a-InGaZnO$_{4}$ (cooled at 3 K/ps) with interstitial H, average of (1 In, 2 Ga, 1 Zn)-coordinated O sites by r²SCAN (remark: a learned potential made the glass; not checked against measurements) => energy relative to the mean O site, charge state +1 0.06 eV
a free-standing (201) film of 8 cation layers cut from antipolar orthorhombic (Pbca) ZrO2, indexed on a 10.1 × 5.3 × 5.1 Å cell, bare by r2SCAN+rVV10 (remark: not checked against measurements) => specific surface energy (mean of both faces) 1.76 J m-2, E − E(bulk monoclinic P21/c) 539.4 meV per cation, energy of the parent bulk crystal relative to the bulk monoclinic (P21/c) phase 21.0 meV per cation, absolute electrostatic potential energy difference between the vacuum regions on either side of the slab 0.00 eV
gaseous CoOCl2, name: dichlorooxocobalt by PBE0-D3(BJ)//ωB97X-D3(BJ) => sextet–quartet electronic energy gap, E(sextet) − E(quartet) 0.29 eV
aqueous cleavage of the Sn-O bond of Sn(OH)3-OIn(OH)2(H2O) (a cluster model of an oxide of In, Ga, Zn or Sn, such as IGZO or ITO) by HF, 3 additional explicit water molecules, 1 M etchant, pathway in which the metal first binds the incoming group by ωB97M-V/C-PCM//B3LYP-D4 (remark: this method missed its lab check; the change with temperature is unreliable; the metal has fewer neighbors than in many solids, so may react far more easily than its film; the metal may hold too few waters; ωB97M-V's barriers on metals are below measured ones; forms with a further bridge, which can be much lower, were left out) => log10 of the Eyring rate constant per bond (s⁻¹) at 80 °C and 1 M etchant 4.3
ZrO$_{2}$ in the polar orthorhombic Pca2_1 structure with Y replacing 12.5% and Ge replacing 6.25% of the cations, charge-balanced by vacancies on 3.12% of the O sites, mechanically free, single Zr$_{26}$Y$_{4}$Ge$_{2}$O$_{62}$ SQS, monodomain, long axis as 1, polarization as 3, sign of P taken from the fluorite reference by r²SCAN (remark: not checked against measurements; the polar phase is strongly distorted) => elastic stiffness constant C$_{44}$ 56 GPa, elastic stiffness constant C$_{55}$ 57 GPa, elastic stiffness constant C$_{66}$ 84 GPa
WO$_{3}$ (P2$_{1}$/c), Hf-on-W substitution by r²SCAN => unpaired-spin count for q = +2 0.0, unpaired-spin count for q = +1 1, unpaired-spin count for q = 0 0.0, unpaired-spin count for q = -2 0.0
clean Mo(110) surface, one impact of a neutral 25 eV Ar atom, incident along the normal, on a line that passes 1.56 Å from Mo at the top and 1.68 Å from Mo at the top, slab at 0 K by r2SCAN molecular dynamics (remark: one trajectory, not a mean) => E$_{kin}$ of the remaining atoms at the final time step (499 fs) 5.38 eV, ΔE$_{pot}$(t$_{end}$ = 499 fs) 8.04 eV, dissipated energy E$_{diss}$ from damping that mimics the surrounding solid (end of run, 499 fs) 9.50 eV
gas-phase dissociative electron attachment e⁻ + TiCl(OEt) → Ti(OEt)⁻ + Cl by CCSD(T)//ωB97X-D3(BJ) (remark: not checked against measurements) => thermochemical threshold at 0 K 4.56 eV
cubic SrTiO$_{3}$, W at an interstitial site by DD-RSH-CAM => shortest W–O bond length, q = +6 1.76 Å, shortest W–O bond length, q = +5 1.86 Å, shortest W–O bond length, q = +4 1.90 Å, shortest W–O bond length, q = +3 1.86 Å, shortest W–O bond length, q = +1 2.07 Å, shortest W–O bond length, q = 0 2.08 Å
removal of one chlorine atom from an isolated MoO$_{2}$FCl molecule to leave MoO$_{2}$F by ωB97M-V//ωB97X-D3(BJ) (remark: not checked against measurements) => 0 K bond dissociation energy 4.16 eV
pair of neutral Mg and Cs atoms in vacuum, lowest-lying state found, measured from the free-atom dissociation limit by scalar-relativistic MP2 (remark: not checked against measurements) => interaction energy at a separation of 3 Å 0.799 eV, interaction energy at a separation of 3.25 Å 0.423 eV, interaction energy at a separation of 3.5 Å 0.203 eV, interaction energy at a separation of 3.75 Å 0.083 eV
monoclinic HfO$_{2}$ (P2$_{1}$/c), Ag-on-Hf substitution, lowest-energy configuration for each charge state by r²SCAN (remark: not checked against measurements) => transition level ε(-1/-2) measured from the VBM 1.57 eV, pressure coefficient of the energy separation from the VBM up to the (-1/-2) level 27 meV/GPa, pressure coefficient of E$_{C}$ − ε(-1/-2) -21 meV/GPa
bare Cu(111), band of the skeletal bend at NH bonded to C and two Cu (mixed with the bend of NH bonded to C and two Cu; one mode per cell) at the reacting site after the step aniline → NHPh* + H* (aniline dissociates at a bond to H), 0.9 nm² cell by rev-vdW-DF2 (remark: such values missed their lab check in r2SCAN+rVV10; the product may have lower forms) => harmonic frequency 462 cm-1
uncovered Ru(0001) compared with a SiOCH surrogate, methylated amorphous SiO$_{2}$ carrying 2.8 Si-bound CH$_{3}$ and 1.4 OH per nm², initial uptake of bis(acetylacetonato)dicarbonylruthenium after the inhibitor (dimethylamino)trimethylsilane (100 Pa; a layer with a one-molecule gap in each cell wherever it stays, which leaves SiOCH with none), P$_{prec}$ = 10 Pa by transition-state theory on r2SCAN+rVV10 (no better than guessing on published processes) (remark: this method missed its lab check on sticking probabilities; first steps on ideal surfaces, not a film's selectivity; one patch of a glass that a learned potential made; the limits are for a further step that takes 1 s or no time; the slab may have a lower form; this approach missed its lab check on selectivity; uptake on Ru(0001) may be too high) => lower bound on log10(r$_{uptake}$ on Ru(0001) / r$_{uptake}$ on SiOCH) at 150 °C 10.5, upper limit of the log10 uptake-rate ratio Ru(0001)/SiOCH at 150 °C 12.1
Au on W's site in amorphous W4N, mean over sites by PBEsol on r2SCAN geometries (remark: not checked against measurements; a learned potential made the glass) => site-substitution energy against elemental bulk Au and W 0.88 eV
Si$_{27}$C$_{18}$O$_{45}$H$_{54}$ model of organosilicate glass (SiCOH) with a methyl-to-silicon ratio of 2:3, reaction Si-CH3 + NH3 → Si-NH2 + CH4 of one molecule with one Si-CH3 bond, lowest among the bonds of this kind examined by r2SCAN+rVV10 (remark: this method missed its lab check on reaction energies; the glass is a bond-switching model) => reaction energy (relative to the gas-phase molecule and pristine glass, by-product in the gas phase, negative if exothermic) -0.81 eV
Al$_{2}$O$_{3}$ (amorphous) between the (110) faces of two tungsten electrodes, mean line of the regular Al atoms 3 to 5.5 Å from the metal in the amorphous Al2O3 in a stack by LAK ΔSCF on r2SCAN geometries (remark: one small model of the interface; the stack has a lower, rebuilt form; the oxide's binding energies are probably too high) => Al 2p binding energy relative to the Fermi level, calibrated to one measured line 75.51 eV
amorphous organosilicate dielectric (SiCOH) containing one -CH3 group per silicon atom (simulated as Si$_{22}$C$_{22}$O$_{33}$H$_{66}$), one He atom, diffusion bottleneck in a single cell, its center 1.33 Å from the closest atom of the guest-free glass, closest contact d(He–H) = 2.20 Å by rev-vdW-DF2 on r2SCAN+rVV10 geometries (remark: not checked against measurements; the glass is a bond-switching model) => gas permeation barrier, taken as the maximum insertion energy along the easiest path through the glass with respect to the free gas 0.20 eV, overall diffusion barrier along the optimal minimum-energy path (MEP) through the glass, referenced to the lowest-energy site 0.25 eV
zinc-blende SiGe (F-43m), vacancy of Ge next to a vacancy of Si, an ordered alloy, charge -1, spin 1/2, about C1 symmetry, nucleus: Si with 4 Ge at 2.39 to 2.43 Å, 5.88 Å from the atom with the most spin by HSE (remark: the ground state is unsure; sensitive to the k-mesh; the isotropic part lacks core polarization) => isotropic part of the ²⁹Si hyperfine tensor -27.2 MHz, ²⁹Si anisotropic HFCC A$_{aniso}$ (A∥ = A$_{iso}$ + 2A_aniso) -6.07 MHz
hydroxylated wurtzite ZnO(0001) surface with 5.6 OH per nm² in bridge sites, Cl atom (in Cl3Zr; bonded to Zr, and to Zn of the surface; one of 2 alike) of the adsorbed product of the step O-H* + ZrCl4 → O-ZrCl3* + HCl, coverage = 0.92/nm2 by PBEsol ΔSCF on r2SCAN+rVV10 geometries (remark: not checked against measurements; the slab has an unscreened polarization field; the product may have lower forms) => Cl 2p3/2 binding energy shift relative to Cl bonded to Zr in gas-phase ZrCl$_{4}$ -4.12 eV
Mo(110)/amorphous Al$_{2}$O$_{3}$/Mo(110) with an excess of 6.2 O atoms nm⁻², Mo atom (bonded to 13 Mo at 2.54 to 3.31 Å; 2.3 Å into the electrode from the electrode's outer plane) in a stack by LAK ΔSCF on r2SCAN geometries (remark: atoms' shifts narrowly missed their lab check; one small model of the interface; the stack has a lower, rebuilt form) => Mo 3d5/2 binding energy relative to the Fermi level, calibrated to one measured line 228.21 eV, Mo 3d chemical shift from the mean binding energy in the electrode interior 0.10 eV
antipolar orthorhombic (Pbca) Hf0.5Zr0.5O2 with Gd on 6.25% of the cation sites, Sc on 6.25% of the cation sites and compensating vacancies on 3.12% of the O sites, stress-free, one quasi-random Hf14Zr14Gd2Sc2O62 cell by r2SCAN+rVV10 (remark: not checked against measurements) => shortest lattice parameter of the pseudocubic cell 5.057 Å, intermediate pseudocubic lattice parameter 5.100 Å, longest cell edge in the pseudocubic setting 5.229 Å
WC (P$\bar{6}$m2), vacancy-mediated migration of Cu, substituting for W, as a complex with a vacant W site by PBEsol on r2SCAN geometries (remark: not checked against measurements; activation energies built on it missed their lab check) => E$_{m}$ in the (001) plane 3.40 eV, upper bound on the migration barrier for three-dimensional diffusion 4.31 eV, highest saddle-point energy for solute jumps, relative to the most stable solute–vacancy pair 1.68 eV
ZrO$_{2}$ in the polar orthorhombic Pca2_1 structure with La replacing 6.25% and Al replacing 6.25% of the cations, charge-balanced by vacancies on 3.12% of the O sites, zero external stress, one special quasi-random Zr$_{28}$La$_{2}$Al$_{2}$O$_{62}$ cell, domain-wall-free switching with interchange of the spacer and polar layers by GGA-PBEsol (remark: not checked against measurements; the polar phase is strongly distorted; includes an atom's hop to another site) => switching barrier E$_{b}$ 31.2 meV per formula unit, energy offset of the reversed-polarization state from the starting state, without dopant migration 24.0 meV per formula unit, ferroelectric polarization P$_{s}$ along c, half of the total reversal 2P_s 42.6 μC/cm²